DFT results

Formula	Space group	Case	Theory	Remark	Voronoi atomic spin population ρ [electrons]
HfO2	Pca21, No. 29	W atom occupying a Hf lattice site (W(Hf)), charge -3, spin 1/2, about C1 symmetry, nucleus: Hf with 7 O at 2.06 to 2.20 Å, 3.48 Å from the atom with the most spin	PBEsol on HSE06 geometries	the electron may be partly the host's own	0.005
zinc-blende SiC	-	Ni atom occupying a Si lattice site (Ni(Si)), 3C polytype, charge -1, spin 3/2, about Td symmetry, nucleus: Si with 4 C at 1.85 to 1.90 Å, 3.07 Å from the atom with the most spin, mean of 12 alike	r²SCAN on HSE06 geometries	-	0.015